DFT results

PBEsol run on Ag9InSnBi [Amm2, orthorhombic], +1.5% uniaxial strain along [100] finished: volume = 18.6 Å³ per atom
PBE run on In2GaAlN4 [Cm, monoclinic], -1% biaxial strain in the (001) plane finished: volume = 13.3 Å³ per atom